First-principles data

monoclinic AlSb2S4Cl (space group C2/m, #12) by r2SCAN+rVV10 => mean Bader charge (Al) 2.37 e, mean Bader charge (Sb) 1.30 e, mean Bader charge (S) -1.03 e, mean Bader charge (Cl) -0.84 e
WSF4 (space group Pca21) by r2SCAN+U+rVV10 => mean Bader charge (W) 2.94 e, mean Bader charge (S) -0.38 e, mean Bader charge (F) -0.64 e
rhombohedral Sr2Mg5Zn12 intermetallic (space group R-3m, #166) by r²SCAN => mean Bader charge (Sr) 1.33 e, mean Bader charge (Mg) 1.41 e, mean Bader charge (Zn) -0.80 e
tetragonal Pd2Zn2In intermetallic (space group P4/mbm, #127) by r²SCAN => mean Bader charge (Pd) -0.55 e, mean Bader charge (Zn) 0.32 e, mean Bader charge (In) 0.45 e